First-principles data

formula	symmetry	case	theory	remark	mean atomic volume [Å³/atom]
monoclinic CoTeCl	C2/m, No. 12	-	r2SCAN+rVV10	-	21.4
orthorhombic TiSi3C4	Amm2, No. 38	-	DFT-PBEsol	-	11.0
tetragonal Cs3Ag2I	P4/mmm, No. 123	-	DFT-PBEsol	-	42.6
trigonal Zr2TiS2Se4	P3m1, No. 156	-2% (0001) biaxial strain	r2SCAN+D3(BJ)	-	22.7
monoclinic sodium aurate	C2/m, No. 12	-	DFT-r2SCAN	-	13.3
MgZr2Mo	P4/mmm	+0.75% uniaxial strain along [001]	SOGGA11	doubtful: it relaxed to a cell whose proportions differ from the given one's by over 8%	21.6
rhombohedral GeAs2Te4	R3m, No. 160	R3m atomic arrangement with 30% mixed pairs	rev-vdW-DF2	-	27.9
monoclinic BeCuGaSe3	Cc, No. 9	-	DFT-r2SCAN	-	20.2